Calculated properties

formula; method; threshold gate voltage [V]; common logarithm of the gate leakage current per unit area [A/cm²]; effective work function (EWF) [eV]; interface separation work (W_sep) [J/m²]
TiN/HfO2(2.4 nm)/SiO2(0.7 nm) MOS structure whose oxygen plane contains 3 N; PBE; -0.0209; -5.04; 4.19; 6.93